compound, space group, case, functional, remark, result
Mo₈W₃, C2/m, -, r²SCAN+SOC, -, DOS within ~0.4 eV of E_F 0.539 states/eV per atom
lanthanum diselenide (LaSe₂), P2₁/c, -, DFT-PBEsol, -, E_f -1.79 eV per atom
Sb2S3, P-1, -, r²SCAN+D3(BJ), -, electron band mass 0.60 m₀
AlPt₄Sr₂Ge₃, P4̄m2, "silicon incorporated on the germanium sublattice (4-fold site), 1 in every 12 substituted", DFT-r2SCAN, -, DOS within ~0.4 eV of E_F 0.513 states/eV per atom
AlBiO₃, P4mm, "titanium incorporated on the aluminum sublattice, 1 in every 8 substituted", r²SCAN+D3(BJ)-ATM, "doubtful: the moment doesn't fit the electron count, so bands are partly filled on this k-mesh", computed widest band gap in the vicinity of the Fermi level 2.301 eV; computed ε(lowest unoccupied) − ε(highest occupied) 0.000 eV
Cu₅Ag₄, Cm, "palladium incorporated on the copper sublattice (site 2 of 5), 1 in every 20 substituted", HSEsol, -, DOS within ~0.4 eV of E_F 0.236 states/eV per atom
Ti₁₃La₂Se₁₂, C2/m, pair in the far arrangement, optPBE-vdW, doubtful: it includes the strain energy of another functional's geometry, pair interaction energy (negative = attractive) -1.296 eV
Bi₂UO₆(112̄0) surface, P3̄m1, 7.7 Å thick film, DFT-r2SCAN, -, ionization potential (IP) 5.61 eV